First-principles data

Compound  System  Theory  Remark  log10 of the equilibrium fractional coverage by the intact molecule at 250 °C, ignoring reactions
amorphous SiO2 surface bearing 4.1 OH groups per nm²  (3-aminopropyl)triethoxysilane adsorbed, at a gas pressure of 10 Pa, in a 1.45 nm² simulation cell  transition-state theory on rev-vdW-DF2//r²SCAN+rVV10  not checked against measurements; one patch of a glass that a learned potential made; the slab has a lower form  -2.3